Calculated properties

Compound  Space group  Functional  Remark  Result
ZnMg2S2Se  C2  PET-OMAD-S (machine-learned potential)  -  GH 38.83 GPa; isotropic Young's modulus in the Voigt–Reuss–Hill (VRH) scheme 98.16 GPa; Poisson's ratio (Hill) 0.264; polycrystalline longitudinal sound velocity 5.611 km/s; transverse acoustic velocity vT in polycrystalline form 3.178 km/s; Debye temperature (elastic) 397.8 K
ScRhIn5  P4/mmm, tetragonal  PET-MAD-S 1.6 (machine-learned potential)  -  GH 28.35 GPa; isotropic Young's modulus in the Voigt–Reuss–Hill (VRH) scheme 75.10 GPa; C11 115.4 GPa; C12 38.52 GPa; C13 55.05 GPa; C33 114.4 GPa
Co3Pd2  P4/mmm, tetragonal  MACE-MPA-0 (machine-learned potential)  -  GH 85.22 GPa; isotropic Young's modulus in the Voigt–Reuss–Hill (VRH) scheme 220.3 GPa; C11 306.0 GPa; C12 67.40 GPa; C13 150.4 GPa; C33 248.2 GPa
MgZrZn  P4/nmm, tetragonal  HSE06  doubtful  GH 39.67 GPa; Poisson's ratio (Hill) 0.246; polycrystalline longitudinal sound velocity 4.829 km/s; transverse acoustic velocity vT in polycrystalline form 2.803 km/s; Debye temperature (elastic) 342.1 K